Computed values

Task: estimate the HSE06+D3(BJ) result for ordered In0.75Ga0.25Se0.5S0.5 (R3m, rhombohedral) (+1.5% strain applied along the [11-20] axis) (remark: without LO-TO splitting).
Answer: highest Γ-point phonon frequency 298 cm-1

Task: estimate the r²SCAN result for Ni2AuCd (P4/mmm, tetragonal) (+1% strain applied along the [100] axis) (remark: without LO-TO splitting).
Answer: highest Γ-point phonon frequency 223 cm-1

Q: What does GFN1-xTB (tight binding) give for YPd7 (Fm-3m, cubic) (remark: without LO-TO splitting)?
A: The highest Γ-point phonon frequency is 183 cm-1.

Task: estimate the Stillinger-Weber (force field) result for ordered Cd0.75Zn0.25Te (Pmm2, orthorhombic) (remark: without LO-TO splitting).
Answer: highest Γ-point phonon frequency 258 cm-1